{"compound": "layer of Zr atoms on the Al-terminated (110) facet of D0₂₃-type ZrAl3", "system": "1.47 nm² cell", "method": "rev-vdW-DF2", "remark": "lies above a mixture of thinner and denser layers in rev-vdW-DF2", "eΦ at an adsorbate coverage of 2.7 per nm² [eV]": 3.50, "q_Bader per adsorbate (average, 2.7 nm⁻²) [e]": 0.45, "eΦ at an adsorbate coverage of 4.1 per nm² [eV]": 3.54, "q_Bader per adsorbate (average, 4.1 nm⁻²) [e]": 0.41, "eΦ at an adsorbate coverage of 5.4 per nm² [eV]": 3.59, "q_Bader per adsorbate (average, 5.4 nm⁻²) [e]": 0.38}
{"compound": "an adlayer of Cp on Al-terminated Ni2Al3(10-11)", "system": "1.21 nm² cell", "method": "rev-vdW-DF2", "eΦ at an adsorbate coverage of 3.3 per nm² [eV]": 3.85, "q_Bader per adsorbate (average, 3.3 nm⁻²) [e]": -1.36, "eΦ at an adsorbate coverage of 4.1 per nm² [eV]": 4.28, "q_Bader per adsorbate (average, 4.1 nm⁻²) [e]": -0.94, "eΦ at an adsorbate coverage of 5.0 per nm² [eV]": 4.27, "q_Bader per adsorbate (average, 5.0 nm⁻²) [e]": -0.93}
{"compound": "ZrN(100) surface carrying 1.2 adsorbed iodine atoms per nm², with no adsorbates beforehand", "system": "0.84 nm² cell", "method": "r²SCAN+rVV10", "φ [eV]": 3.80, "ΔWF vs. unmodified surface [eV]": 1.52}
{"compound": "IrSi", "space_group": "Pnma", "system": "free-standing 1.33 nm diameter [010] nanowire, 32 atoms per repeat, as Ir16Si16", "method": "r2SCAN meta-GGA", "remark": "this method missed its lab check on elements' work functions", "electron work function [eV]": 4.67}
{"compound": "one Cs atom on a free-standing trigonal-prismatic (1H) NbS2 monolayer lacking one S atom in the upper face and the S atom directly beneath it", "system": "where it lands, in a periodic sheet of 46 atoms", "method": "rev-vdW-DF2", "vacuum level on the atom's side minus Fermi level [eV]": 4.69}
{"compound": "bare W(100) following fluorine adsorption, 30.0 × 10¹⁴ cm⁻² F added", "system": "0.80 nm² cell", "method": "r²SCAN+rVV10", "remark": "a rebuilt layer, which a real surface needn't reach; r2SCAN+rVV10's magnetism here may be an artefact; this method missed its lab check on level shifts", "φ [eV]": 5.57, "ΔWF vs. unmodified surface [eV]": 1.14}
{"compound": "bare Ta(110) following oxygen adsorption, 6.5 × 10¹⁴ cm⁻² O added", "system": "0.92 nm² cell", "method": "rev-vdW-DF2//r²SCAN+rVV10", "remark": "r2SCAN+rVV10 missed its lab check on level shifts", "φ [eV]": 4.64, "ΔWF vs. unmodified surface [eV]": -0.29}
{"compound": "Mo3Al", "space_group": "Pm-3n", "system": "free-standing 0.44 nm diameter [110] nanowire, 7 atoms per repeat, as Al2Mo5", "method": "PBEsol on rescaled r²SCAN geometries", "remark": "this method missed its lab check on elements' work functions", "electron work function [eV]": 3.88}
{"compound": "CuAl2", "space_group": "I4/mcm", "system": "free-standing 1.12 nm thick (101) film, 18 atomic layers, both faces Al-terminated and cut 0.34 Å above the next Cu layer, with 4.3 H atoms/nm² adsorbed in an ordered layer on the top face", "method": "RPBE on rescaled r²SCAN geometries", "remark": "this method missed its lab check on elements' work functions", "work function Φ averaged over both faces [eV]": 4.34}
{"compound": "NbSi2", "space_group": "P6222", "system": "free-standing 1.08 nm diameter [2-1-10] nanowire, 30 atoms per repeat, as Nb10Si20", "method": "r2SCAN meta-GGA", "remark": "this method missed its lab check on elements' work functions; partly reconstructed from the ideal cut; magnetic here, unlike the bulk, perhaps spuriously", "electron work function [eV]": 4.36}
{"compound": "Al3Ti", "space_group": "I4/mmm", "system": "free-standing 0.91 nm thick (112) film, D022 structure, 4 atomic layers", "method": "PBEsol on rescaled r²SCAN geometries", "remark": "this method missed its lab check on elements' work functions", "electron work function [eV]": 4.24}
{"compound": "H adsorbed on clean cubic TaN(100), coverage 15.6 nm⁻²", "system": "0.77 nm² cell", "method": "RPBE//r²SCAN+rVV10", "remark": "a rebuilt layer, which a real surface needn't reach; r2SCAN+rVV10's magnetism here may be an artefact; the slab may be too thin; the starting surface has a lower form", "φ [eV]": 4.57, "ΔWF vs. unmodified surface [eV]": 1.63}
{"compound": "bare Rh(111) following oxygen adsorption, 12.1 × 10¹⁴ cm⁻² O added", "system": "0.75 nm² cell", "method": "r²SCAN+rVV10", "remark": "a rebuilt layer, which a real surface needn't reach; r2SCAN+rVV10's magnetism here may be an artefact; this method missed its lab check on level shifts", "φ [eV]": 6.54, "ΔWF vs. unmodified surface [eV]": 1.30}
{"compound": "TaP", "space_group": "I41md", "system": "free-standing 1.14 nm thick (001) film, 8 atomic layers, unlike faces with the top one Ta-terminated, with 9 Cl atoms/nm² adsorbed in an ordered layer on the top face", "method": "r2SCAN meta-GGA", "remark": "this method missed its lab check on elements' work functions", "work function Φ averaged over both faces [eV]": 5.33}
{"compound": "an adlayer of EtCp on Al-terminated NiAl(100)", "system": "1.0 nm² cell", "method": "rev-vdW-DF2", "eΦ at an adsorbate coverage of 1.0 per nm² [eV]": 3.69, "q_Bader per adsorbate (average, 1.0 nm⁻²) [e]": -2.08, "eΦ at an adsorbate coverage of 2.0 per nm² [eV]": 3.38, "q_Bader per adsorbate (average, 2.0 nm⁻²) [e]": -2.07, "eΦ at an adsorbate coverage of 3.0 per nm² [eV]": 3.56, "q_Bader per adsorbate (average, 3.0 nm⁻²) [e]": -2.04}
{"compound": "HfN", "space_group": "Fm-3m", "system": "free-standing 0.43 nm diameter [110] nanowire, 4 atoms per repeat, as Hf2N2", "method": "PBEsol on rescaled r²SCAN geometries", "remark": "this method missed its lab check on elements' work functions; counted from a Fermi level inside its gap", "electron work function [eV]": 3.67}
{"compound": "Ni2Si", "space_group": "Pnma", "system": "free-standing 0.37 nm thick (010) film, 2 atomic layers", "method": "PBEsol on rescaled r²SCAN geometries", "remark": "this method missed its lab check on elements' work functions", "electron work function [eV]": 4.89}
{"compound": "VSi2", "space_group": "P6222", "system": "free-standing 1.9 nm thick (0001) film, 9 atomic layers", "method": "PBEsol on rescaled r²SCAN geometries", "remark": "this method missed its lab check on elements' work functions", "electron work function [eV]": 4.16}
{"compound": "Co", "space_group": "P63/mmc", "system": "free-standing 0.79 nm thick (0001) film, 4 atomic layers, with 9.6 O atoms/nm² adsorbed in an ordered layer on the top face", "method": "r²SCAN on rescaled PBEsol geometries", "remark": "this method missed its lab check on elements' work functions", "work function Φ averaged over both faces [eV]": 5.60}
{"compound": "Ag", "space_group": "Fm-3m", "system": "free-standing 0.71 nm thick (111) film, 3 atomic layers, with 6.9 Cl atoms/nm² adsorbed in an ordered layer on the top face", "method": "r2SCAN meta-GGA", "remark": "this method missed its lab check on elements' work functions", "work function Φ averaged over both faces [eV]": 5.33}
{"compound": "Au", "space_group": "Fm-3m", "system": "free-standing 0.71 nm thick (111) film, 3 atomic layers, with 6.8 N atoms/nm² adsorbed in an ordered layer on the top face", "method": "r2SCAN meta-GGA", "remark": "this method missed its lab check on elements' work functions; the adsorbed layer is unstable against desorbing as molecules", "work function Φ averaged over both faces [eV]": 5.64}
{"compound": "bare Pd(111) following bromine adsorption, 11.4 × 10¹⁴ cm⁻² Br added", "system": "0.79 nm² cell", "method": "rev-vdW-DF2//r²SCAN+rVV10", "remark": "a rebuilt layer, which a real surface needn't reach; its electronic state is in doubt; r2SCAN+rVV10 missed its lab check on level shifts; r2SCAN+rVV10's magnetism here may be an artefact", "φ [eV]": 5.66, "ΔWF vs. unmodified surface [eV]": 0.16}
{"compound": "TiSi2", "space_group": "Fddd", "system": "free-standing 3.09 nm thick (010) film, with a the shortest axis and c the longest, 45 atomic layers, both faces Si-terminated and cut 0.72 Å above the next Ti layer", "method": "PBEsol on rescaled r²SCAN geometries", "remark": "this method missed its lab check on elements' work functions", "electron work function [eV]": 4.52}
{"compound": "OsAl", "space_group": "Pm-3m", "system": "free-standing 1.06 nm thick (110) film, 5 atomic layers", "method": "r2SCAN meta-GGA", "remark": "this method missed its lab check on elements' work functions", "electron work function [eV]": 4.91}
{"compound": "bare Ru(0001) following iodine adsorption, 11.9 × 10¹⁴ cm⁻² I added", "system": "0.76 nm² cell", "method": "r²SCAN+rVV10", "remark": "a rebuilt layer, which a real surface needn't reach; this method missed its lab check on level shifts", "φ [eV]": 5.73, "ΔWF vs. unmodified surface [eV]": 0.65}